DFT results

When tetragonal YPd15In4 in P4/mmm, tetragonal is calculated with DFT-r2SCAN, the d_NN(Pd–In) is 2.81 Å, the d_NN(Pd–Pd) is 2.81 Å and the d_NN(Y–Pd) is 2.84 Å.

We ran DFT-r2SCAN on rhombohedral RaSeF6 in R-3m, rhombohedral and found that its electron band mass is 2.10 m_e.

When trigonal ZrSeS in P3m1, trigonal is calculated with r2SCAN+SOC, the valence-band spin-orbit splitting Δ_SO is 0.33 eV, the spin-splitting energy ΔE (VB) is 0.00 meV and the conduction band spin-splitting energy is 0.00 meV.

We ran DFT-r2SCAN on trigonal Ag2Cr2TiSe6 in P-31m, trigonal and found that its E_form is -0.76 eV/atom.

We ran r2SCAN+U on rhombohedral Rb3Tl3PuBr8 in R-3m, rhombohedral and found that its distance to the convex hull is 59 meV/atom and its mass density is 4.67 g/cm3.

We ran r2SCAN+rVV10 on C3H14Cl5N in Cc and found that its bulk elastic modulus is 9 GPa.

When monoclinic LiAc3V2O9 in C2, monoclinic is calculated with r2SCAN+U shifted to the HSE06 gap, the calculated absorption onset relative to the band gap is 0.44 eV, the direct-transition absorption onset at α = 10 × 10⁴ cm⁻¹ is 2.95 eV, the α_dir(589 nm) is 0.00 per μm and the maximum theoretical PV efficiency for a 0.5-micrometer-thick absorber (direct absorption only) is 5.3 %.

When hexagonal YNb3Se6 in P63/mcm, hexagonal is calculated with DFT-r2SCAN, the energy spacing of the two uppermost valence bands is 0.08 eV.

We ran r2SCAN+rVV10 on tetragonal Na2TlInSe4 in I-4, tetragonal and found that its electric field gradient (EFG) V_zz at selenium nuclei is -25.2 ×10²¹ V/m² and its electric field gradient asymmetry η at the selenium nucleus is 0.73.

We ran r2SCAN+rVV10 on tetragonal AgMg2AlSe4 in I-42m, tetragonal and found that its G-modulus is 17.2 GPa, its tensile modulus is 46.7 GPa, its Poisson ratio is 0.36, its mass density is 4.12 g/cm3, its bulk modulus B is 55.4 GPa and its A^U is 1.1.

When hexagonal YAgSi in P-62m, hexagonal is calculated with DFT-r2SCAN, the electric field gradient (EFG) V_zz at yttrium nuclei is 3.49 ×10²¹ V/m², the electric field gradient asymmetry η at the yttrium nucleus is 0.52, the electric field gradient (EFG) V_zz at silver nuclei is -1.53 ×10²¹ V/m² and the electric field gradient asymmetry η at the silver nucleus is 0.02.

When K3Ag2O4 in Cmcm is calculated with DFT-r2SCAN, the electric field gradient (EFG) V_zz at oxygen nuclei is -10.3 ×10²¹ V/m², the electric field gradient asymmetry η at the oxygen nucleus is 0.80, the absolute value of the nuclear quadrupole coupling constant of oxygen is 6.39 MHz and the maximum oxygen nuclear quadrupole resonance (NQR) frequency is 1.75 MHz.

We ran DFT-r2SCAN on Y8P3NTe4 in R-3m and found that its absorption cross section per particle volume (C_abs/V) for a small sphere immersed in water, 400 to 700 nm is 11 μm²/μm³ and its absorption cross section per particle volume (C_abs/V) for a small sphere immersed in water, 700 to 1350 nm is 12 μm²/μm³.

When orthorhombic BaAgGe2 in Cmcm, orthorhombic is calculated with DFT-r2SCAN, the average volume per atom is 25.1 A^3/atom.

We ran r2SCAN+rVV10 on Cs2NaAcCl6 in P21/c and found that its barycentre of the filled part of the Cl 3p band referenced to the valence band edge E_v is -0.66 eV.

When tetragonal Ba5Pd2Au in I4/mcm, tetragonal is calculated with DFT-r2SCAN, the T_vis of a 10 nm film is 43 %, the width of the hyperbolic region is 0.00 eV and the mean ε2 over 800–2500 nm (interband only, no Drude term) is 30.

When tetragonal YGaSnBr6 in P42nm, tetragonal is calculated with r2SCAN+rVV10, the 5p-projected electron count per Sn site in the occupied bands is 1.4, the 4p-projected electron count per Br site in the occupied bands is 5.4 and the barycentre of the filled part of the Br 4p band referenced to the valence band edge E_v is -2.74 eV.

We ran DFT-r2SCAN on tetragonal Nb3P in I-4, tetragonal (remark: metallic, and in good metals electrons carry most of the heat) and found that its electronic thermal conductivity at 300 K from the Wiedemann–Franz law (PBEsol) is 3.0 W m-1 K-1, its K/μ is 2.64, its v_l is 6.29 km s⁻¹, its transverse elastic wave velocity v_t is 3.15 km s⁻¹, its average sound velocity is 3.54 km s⁻¹, its T_D is 414 K and its lower limit of lattice thermal conductivity is 1.1 W m-1 K-1.

We ran r2SCAN+U on SrMnCr2O8 in P-3m1 and found that its G-modulus is 22.0 GPa, its tensile modulus is 59.4 GPa, its Poisson ratio is 0.35, its mass density is 3.48 g/cm3, its bulk modulus B is 65.5 GPa and its A^U is 1.9.

We ran DFT-r2SCAN on Sc5Rh6Ga in Immm and found that its d_NN(Sc–Rh) is 2.67 Å and its d_NN(Rh–Ga) is 2.72 Å.

We ran r2SCAN+rVV10 on triclinic C12H17ClN2OS in P-1, triclinic and found that its elastic stiffness constant C24 is -0.8 GPa, its elastic stiffness constant C25 is 0.6 GPa, its elastic stiffness constant C26 is 3.7 GPa, its elastic stiffness constant C34 is -4.6 GPa, its elastic stiffness constant C35 is 0.1 GPa and its elastic stiffness constant C36 is 1.6 GPa.

When orthorhombic Sr3Pt4As4 in Pmmm, orthorhombic is calculated with DFT-r2SCAN, the bulk elastic modulus is 90 GPa.

When cubic AlTa4S8 in F-43m, cubic is calculated with DFT-r2SCAN, the ε″ (interband, 3 eV) is 8.4 and the ε″ (interband, 5 eV) is 6.7.

We ran r2SCAN+rVV10 on triclinic C9H12BrNO3S in P-1, triclinic and found that its 2p-projected electron count per C site in the occupied bands is 2.8, its barycentre of the filled part of the C 2p band referenced to the valence band edge E_v is -4.71 eV, its 1s-projected electron count per H site in the occupied bands is 0.7, its barycentre of the filled part of the H 1s band referenced to the valence band edge E_v is -5.34 eV, its 2p-projected electron count per O site in the occupied bands is 4.7 and its barycentre of the filled part of the O 2p band referenced to the valence band edge E_v is -3.14 eV.